First-principles data

Within r²SCAN with spin–orbit coupling, NbOF3 (Cmcm) is found to have an energy separation of the spin-split valence bands of 0.00 meV, a valence-band spin-splitting constant of 0.00 eV Å, a conduction-band spin splitting of 0.00 meV and a conduction-band spin-splitting coefficient α of 0.00 eV Å.
Within r²SCAN with spin–orbit coupling, CsLi$_2$TeI (I4mm, No. 107) is found to have an energy separation of the spin-split valence bands of 0.00 meV and a conduction-band spin splitting of 0.00 meV.
BeSnN$_2$ (Pna2$_1$, No. 33) was studied in r²SCAN with spin–orbit coupling, where its energy separation of the spin-split valence bands equals 0.00 meV and its conduction-band spin splitting equals 0.00 meV.
NaAuP2 (C2/c) was studied in r²SCAN with spin–orbit coupling, where its energy separation of the spin-split valence bands equals 0.00 meV, its valence-band spin-splitting constant equals 0.00 eV Å, its conduction-band spin splitting equals 0.00 meV and its conduction-band spin-splitting coefficient α equals 0.00 eV Å.
C$_{11}$H$_{10}$N$_2$O$_5$ (P$\bar{1}$, No. 2) was studied in r²SCAN with spin–orbit coupling, where its energy separation of the spin-split valence bands equals 0.00 meV, its valence-band spin-splitting constant equals 0.00 eV Å, its conduction-band spin splitting equals 0.00 meV and its conduction-band spin-splitting coefficient α equals 0.00 eV Å.
Within r²SCAN with spin–orbit coupling, Tl$_3$Cd$_2$F$_7$ (I4/mmm, No. 139) is found to have an energy separation of the spin-split valence bands of 0.00 meV, a valence-band spin-splitting constant of 0.00 eV Å, a conduction-band spin splitting of 0.00 meV and a conduction-band spin-splitting coefficient α of 0.00 eV Å.
Within r²SCAN with spin–orbit coupling, Na$_2$Zn$_2$TeO$_6$ (C2/m, No. 12) is found to have an energy separation of the spin-split valence bands of 0.00 meV, a valence-band spin-splitting constant of 0.00 eV Å, a conduction-band spin splitting of 0.00 meV and a conduction-band spin-splitting coefficient α of 0.00 eV Å.
Within r²SCAN with spin–orbit coupling, Ca$_2$ScF$_7$ (P2$_1$/c, No. 14) is found to have an energy separation of the spin-split valence bands of 0.00 meV, a valence-band spin-splitting constant of 0.00 eV Å, a conduction-band spin splitting of 0.00 meV and a conduction-band spin-splitting coefficient α of 0.00 eV Å.